Computed values

| formula | space group | method | bulk modulus B_0 [GPa] |
|---|---|---|---|
| Os2IrHg2Zn | P4/mmm | r2SCAN | 190 |
| kagome CsTi₃Bi₅ | - | r2SCAN | 26 |